Li2SrCr2Se5 in P-1 was studied in r2SCAN meta-GGA, where its average volume per atom equals 21.5 A^3/atom.

Within r2SCAN+rVV10, the lead selenide Pb3Se4 in C2/m is found to have an average volume per atom of 29.3 A^3/atom.